Simulation summary

At the hybrid DFT (HSE06) level, ordered Hg$_{0.375}$Zn$_{0.625}$S$_{0.75}$Te$_{0.25}$ [P3m1, no. 156] (uniaxially strained by +1% along [0001]) shows a calculated band gap of 0.5 eV.
At the WC level, Cu1 In2 Y1 Zn1 [I4mm, no. 107] shows a calculated band gap of 0.0 eV.
According to optB88-vdW, Ag5Pd3Al [Imm2] (+2.4% biaxial strain in the (010) plane, other dimensions held) has an electronic DOS in a window of about ±0.2 eV centered on the Fermi energy of 0.288 states/eV per atom.
According to hybrid DFT (HSE06), LiSr2AuO4 [P4/mmm] (+2% biaxial strain in the (001) plane, other dimensions held) has a calculated band gap of 3.0 eV.
According to r²SCAN+D3(BJ), P1 S4 Sc1 [P$\bar{1}$, no. 2] has an electron band mass of 0.99 m0.
At the MACE-MPA-0 (machine-learned potential) level, MoPF6 [R-3] (remark: doubtful: it relaxed to a cell whose proportions differ from the given one's by over 8%) shows an atomic volume of 17 Å³ per atom.
According to TM, ZrGeO4 [I41/a] (-1.5% biaxial strain in the (001) plane) (remark: doubtful) has a directional harmonic mean hole mass ⟨1/m$_{h}$*⟩⁻¹ of 1.477 m0.
At the HSE06+D3(BJ) level, S2 Zr1 [R$\bar{3}$m, no. 166] shows a calculated lowest direct band-gap energy E$_{dir}$ of 2.489 eV.
At the SevenNet-0 (machine-learned potential) level, C1 Ga1 W2 [R$\bar{3}$m, no. 166] (remark: doubtful: it relaxed to a cell whose proportions differ from the given one's by over 8%) shows a lowest q = 0 optical phonon frequency ν$_{opt}$ (minus sign if imaginary) of 75.27 1/cm.
According to DFT (r2SCAN), Fe3 Pd1 Pt2 [P4/mmm, no. 123] (↑↑↓ spin order) has an electronic DOS in a window of about ±0.4 eV centered on the Fermi energy of 0.868 states/eV per atom, a spin polarisation in the vicinity of the Fermi level of -22.86 %, a maximum spin magnetic moment on a single atom of 3.293 Bohr magnetons and an energy relative to the FM-initialized state of 216.9 meV per Fe atom.
At the mBJ level, Ca1 O3 Sn1 [P4/mbm, no. 127] (with the lattice vectors of CaZrO$_{3}$) shows a calculated lowest direct band-gap energy E$_{dir}$ of 3.704 eV.
According to SevenNet-0 (machine-learned potential), Au2 La3 Si4 [C2/m, no. 12] has a K$_{0}$ of 94 GPa.
At the CHGNet 0.3.0 (machine-learned potential) level, Si1 Te2 [I$\bar{4}$2d, no. 122] (P = 6 GPa) shows an atomic volume of 27 Å³ per atom.
At the PET-MAD-S 1.6 (machine-learned potential) level, Pb1 Se1 Sn1 Te1 [P2/m, no. 10] shows a formation energy per atom of -0.4 eV per atom.
According to DFT-PBEsol, Co5 Fe2 Mn1 Pt2 [P4/mmm, no. 123] has an electronic DOS in a window of about ±0.2 eV centered on the Fermi energy of 1.035 states/eV per atom, a spin polarisation in the vicinity of the Fermi level of -19.20 % and a maximum spin magnetic moment on a single atom of 2.672 Bohr magnetons.
According to HISS+SOC, Mo8 Nb2 Ta1 [C2/m, no. 12] (+2% biaxial strain in (001), no Poisson relaxation) has a calculated band gap of 0.0 eV.
At the DFT (r2SCAN) level, CdZnTe2 [Pna21] (-2.4% uniaxial strain along [001]) shows an atomic volume of 31 Å³ per atom.
At the TPSS level, Cs1 Fe1 Mn1 O6 [P$\bar{3}$1c, no. 163] (remark: not the ground state) shows an electronic DOS in a window of about ±0.4 eV centered on the Fermi energy of 0.299 states/eV per atom, a spin polarisation in the vicinity of the Fermi level of 48.31 % and a maximum spin magnetic moment on a single atom of 2.004 Bohr magnetons.
According to SevenNet-l3i5 (machine-learned potential), B1 In3 P2 Sb2 [Pm, no. 6] (remark: without LO-TO splitting) has a highest optical phonon frequency at Γ of 753 1/cm.
At the r²SCAN+rVV10 level, ZrTi2SeS5 [Cm] shows a directional harmonic mean hole mass ⟨1/m$_{h}$*⟩⁻¹ of 0.271 m0.
At the PBEsol+DMFT level, inverse perovskite Ti$_{3}$InN shows a largest lasting magnetic moment of any d shell in the paramagnetic regime of 0.270 Bohr magnetons, a maximum equal-time d-shell moment of 1.623 Bohr magnetons and a quasiparticle mass renormalization of 1.346.
According to DFT-PBEsol, Ni4 Ta3 [I4/mmm, no. 139] has a formation energy per atom of -0.3 eV per atom.
At the SCAN+rVV10 level, Fe2 Ru1 S9 Sr3 [P$\bar{3}$m1, no. 164] shows a calculated band gap of 0.0 eV.
At the rVV10 level, Al4 C1 Cl6 O1 [R3m, no. 160] shows an atomic volume of 26 Å³ per atom.
At the PET-MAD-S 1.6 (machine-learned potential) level, Ag1 Pd2 Sn1 [Pmmm, no. 47] (remark: without LO-TO splitting) shows a highest optical phonon frequency at Γ of 181 1/cm.
According to DFT-PBEsol, Si3CO8 [C2] has an elastic Debye temperature θ$_{D}$ of 462.7 K.
At the LAK level, B1 Co3 Sn1 [Pm$\bar{3}$m, no. 221] shows an atomic volume of 12 Å³ per atom.
At the DFT-PBEsol level, Ba1 In4 Ir1 Rh2 [R$\bar{3}$m, no. 166] shows a C$_{33}$ of 88.36 GPa, a C$_{44}$ of 39.35 GPa, a Poisson's ratio (Voigt–Reuss–Hill average) of 0.270, a polycrystalline longitudinal sound velocity of 3.758 km/s, a polycrystalline transverse sound velocity of 2.110 km/s and an elastic Debye temperature θ$_{D}$ of 249.4 K.
At the MACE-MPA-0 (machine-learned potential) level, hexagonal La2O2S [P-3m1] (+4.5% biaxial strain in the (0001) plane, other dimensions held) shows a strain energy of 47.10 meV per atom and an avg. in-plane stress (+ = tension) of 7.518 GPa.
At the SevenNet-0 (machine-learned potential) level, Cd1 Pb2 Sn1 Te4 [R$\bar{3}$m, no. 166] shows a K$_{0}$ of 40 GPa.
At the PET-OMat-S (machine-learned potential) level, Bi1 Sc1 Zr1 [P4/nmm, no. 129] (remark: without LO-TO splitting) shows a highest optical phonon frequency at Γ of 204 1/cm.
At the DFT (r2SCAN) level, Hg3 Pt2 Y3 [P$\bar{6}$2m, no. 189] shows a formation energy per atom of -0.9 eV per atom.